{"compound": "tetragonal cesium lithium lead chloride (CsLi2PbCl5)", "space_group": "P4/mmm, No. 123", "method": "r2SCAN+rVV10", "atomic volume [Å³ per atom]": 24.8}
{"compound": "hexagonal B2LaN3", "space_group": "P6_3/mcm, No. 193", "method": "r2SCAN, of the electrons alone, at long wavelengths", "refractive index n": 2.351, "linear birefringence": 0.143}
{"compound": "tetragonal silver zinc gallium telluride (AgZn2GaTe4)", "space_group": "P-42m, No. 111", "method": "r2SCAN+rVV10", "electron density-of-states effective mass [mₑ]": 0.19, "minimum directional electron effective mass [mₑ]": 0.19, "largest principal value of the conduction-band effective mass tensor [mₑ]": 0.20, "interband spacing to the next-higher band at the electron band edge [eV]": 1.21, "hole density-of-states effective mass [mₑ]": 0.55, "hole effective mass in the lightest direction [mₑ]": 0.40}
{"compound": "β-F6Na2Th", "method": "r2SCAN+rVV10", "density [g cm⁻³]": 5.66, "decomposition energy ΔE_d (compound minus competing phases) [meV/atom]": -36, "atomisation energy per atom [eV/atom]": 5.43}